When the 8-formula-unit SrTiO3 perovskite supercell with 4 Ba substituted for Sr (one quasi-random cell, (110) film at 0% biaxial strain, space group Cc, pseudocubic axes a ≤ b, single domain at 0 K and fixed strain) is calculated with PBEsol (remark: the same calculation in r2SCAN+rVV10 missed its lab check; for one orientation of the dopants; seems to include a switch that may be irreversible; the cell is polar, so this may be a frozen ferroelectric's response; r2SCAN+rVV10 missed a lab check of how strain shifts anatase's soft mode; omits the quantum motion that keeps real SrTiO3 non-polar), the field-induced polarization perpendicular to the film at 1 MV/cm, for the softer field polarity is 54.16 μC cm⁻² and the energy-storage density W at 1 MV/cm normal to the film in the softer sense is 4.86 J/cm³. When the reaction Al* + 3 F* + 3 Hdmae(g) → Al(dmae)3(g) + 3 HF(g) (dmae = 2-dimethylaminoethoxide) at the added Al atom (originally bonded to 5 F) on α-AlF3(01-12) carrying one AlF3 adspecies (cell area 1.92 nm²) is calculated with ωB97M-V//r2SCAN+rVV10 (remark: r2SCAN+rVV10 missed its lab check on which materials etch), the net reaction energy per atom removed is 3.01 eV. When a single Cu adatom on two layers of pseudomorphic Ni on Ru(0001) is calculated with PBEsol (remark: the adatom is metastable, as it's lower once it enters or rearranges the surface; it's partly embedded in the top layer; the added element's arrangement is assumed), the energy change for site exchange with a surface atom is -0.098 eV. When an O atom (bonded to 1 In, 1 Ga and 1 Zn; 2.65 Å from the defect) at interstitial H (charge +1; as a hydroxyl; nearest metals Ga at 2.5 Å, Zn at 2.6 Å, In at 3.0 Å, Zn at 3.0 Å and Zn at 3.1 Å) in a-In–Ga–Zn–O with cation ratio In:Ga:Zn = 1:3:6 is calculated with r2SCAN (remark: such values missed their lab check; a learned potential made the glass), the ¹⁷O QCC (C_Q) is 4.49 MHz and the electric-field-gradient (EFG) asymmetry η is 0.35.